We ran r2SCAN meta-GGA on La<sub>3</sub>Ru<sub>3</sub>Zn<sub>8</sub> (Immm, orthorhombic) and found that its mean atoms-in-molecules (AIM) basin volume for La is 22.1 Å3, its mean atoms-in-molecules (AIM) basin volume for Ru is 19.8 Å3 and its mean atoms-in-molecules (AIM) basin volume for Zn is 17.6 Å3.

When Y<sub>4</sub>N<sub>2</sub>Te<sub>3</sub> (P2<sub>1</sub>/c, monoclinic) is calculated with r²SCAN+rVV10, the mean atoms-in-molecules (AIM) basin volume for Y is 15.8 Å3, the mean atoms-in-molecules (AIM) basin volume for N is 18.4 Å3 and the mean atoms-in-molecules (AIM) basin volume for Te is 44.2 Å3.